Calculated properties

CCHCHCC* → CCHCHC* + C* on O-precovered Rh(211) (16.9 O/nm²), slab area 1.07 × 10⁻¹⁴ cm² per cell | rev-vdW-DF2 (remark: the layer has a lower arrangement that the search missed; the barrier may be too high, as the path starts above the reactants' lowest state; the surface itself rearranges; the layer rearranges into a lower form than its reference; may include a further rebuilding of the surface; the layer is metastable; the barrier may be too low, as DFT didn't follow the whole path) | stretched C–C distance of the dissociating bond in the transition state: 2.03 Å | magnitude of the imaginary vibrational wavenumber at the saddle point, slab kept rigid: 122 cm-1 | net Bader charge of the adsorbate at the transition state: -0.68 e | ZPE correction to the forward barrier: -0.06 eV
Si-C bond breaking by aqueous F⁻/NH4⁺ etchant in the Si(OH)F2-CH3 cluster model of low-k carbon-doped oxide, 3 additional explicit water molecules, 1 M preassociated etchant, associative pathway | DLPNO-CCSD(T)/CBS//B3LYP-D4 plus ωB97M-V/SMD solvation (remark: this method missed its lab check) | ΔG(INT3, adduct) vs. separated reactants at 25 °C: 60.1 kJ/mol | Gibbs energy of the fourth transition state relative to the separated reactants (Si-C breaks and H transfer, 25 °C): 160.5 kJ/mol | relative Gibbs energy of the post-reaction complex (25 °C, separated reactants as zero): -95.8 kJ/mol
wz-ZnO with Al and compensating vacancies on 4.17% and 2.08% of the cation lattice sites, respectively, zero stress, single Zn45Al2O48 SQS, homogeneous polarization switching via the nonpolar h-BN-like phase | r²SCAN+rVV10 (remark: this method missed its lab check; real films switch at far lower fields) | forward intrinsic coercive field (maximum-slope estimate from the switching path): 15.8 MV/cm | backward intrinsic coercive field (maximum-slope estimate from the switching path): 17.1 MV/cm
Zn2SnO4 (P4122) with Ta on 6.25% of the Sn sites (7.7×10²⁰ cm⁻³), periodic array of neutral dopants, at the undoped r2SCAN lattice, no spin-orbit coupling | LAK on r²SCAN geometries (remark: the same calculation in HSE06 missed its lab check) | optical effective mass for E ∥ c (pure host, rigid bands, equal electron count): 0.403 m_0 | optical effective mass for E ⊥ c (pure host, rigid bands, equal electron count): 0.398 m_0